Within hybrid DFT (HSE06), a substitutional Sc impurity at the Hf site (Sc$_{Hf}$) in hafnium zirconate in Pc (polar orthorhombic phase, Hf and Zr in alternate (001) planes, charge +1, spin 1, about C1 symmetry, nucleus: Sc with 7 O at 2.08 to 2.25 Å, part of the defect, 2.15 Å from the atom with the most spin) (remark: transition-metal guests' couplings missed their lab check; a lower, rearranged state exists) is found to have a weakest principal component of the scandium-45 hyperfine interaction of -11.3 MHz, a principal ⁴⁵Sc hyperfine coupling constant (second largest in magnitude) of -12.3 MHz, an eigenvalue of the hyperfine matrix A(⁴⁵Sc) with the largest absolute value of -12.9 MHz and a core contribution to the ⁴⁵Sc Fermi contact term of 1.31 MHz.